DFT results

According to r²SCAN shifted to the HSE06 gap, I1 K1 O6 Ti1 (space group P312, no. 149) has an ordinary index no at 589 nm (E ⊥ c) of 1.94 and a refractive index at 589 nm for light polarized along c of 1.78. According to r²SCAN shifted to the HSE06 gap, Li1 Mg1 P1 (space group Pnma, no. 62) has a refractive index for 589 nm light polarised parallel to the a-axis of 2.71, a refractive index n along [010] at λ = 589 nm of 2.69 and a refractive index at 589 nm for light polarized along c of 2.69. At the r²SCAN shifted to the HSE06 gap level, Ag2HfF6 (space group P21/c) shows a refractive index n along [010] at λ = 589 nm of 1.54, a refractive index at 589 nm for light polarized along c of 1.54 and a RI (589 nm, ⊥ bc plane) of 1.55. According to r²SCAN shifted to the HSE06 gap, Ca3 In2 P4 (space group C2/c, no. 15) has a refractive index at 589 nm in a direction 39° from the a axis of 3.29, a refractive index n along [010] at λ = 589 nm of 3.35 and a refractive index n for 589 nm light polarised at 38° to the c axis of 3.38. According to r²SCAN shifted to the HSE06 gap, barium tin hydroxide (BaSn(OH)₆) (space group P2₁/c, no. 14) has a refractive index at 589 nm in a direction 10° from the a axis of 1.66, a refractive index n along [010] at λ = 589 nm of 1.66 and a refractive index n for 589 nm light polarised at 39° to the c axis of 1.67. At the r²SCAN+U+rVV10 shifted to the HSE06 gap level, C2 Fe2 O7 (space group C2/c, no. 15) shows a refractive index at 589 nm in a direction 4° from the a axis of 1.82, a refractive index n along [010] at λ = 589 nm of 1.82 and a refractive index at 589 nm nearly normal to the ab plane of 1.93. According to r²SCAN+U shifted to the HSE06 gap, Co1 Nb2 O21 P6 (space group P2₁/c, no. 14) has a refractive index at 589 nm in a direction 8° from the a axis of 1.83, a refractive index n along [010] at λ = 589 nm of 1.84 and a refractive index at 589 nm nearly normal to the ab plane of 1.91. At the r²SCAN+rVV10 shifted to the HSE06 gap level, Br8 H2 Mo1 (space group C2/m, no. 12) shows a refractive index at 589 nm in a direction 16° from the a axis of 1.80, a refractive index n along [010] at λ = 589 nm of 1.54 and a refractive index n for 589 nm light polarised at 57° to the c axis of 2.70.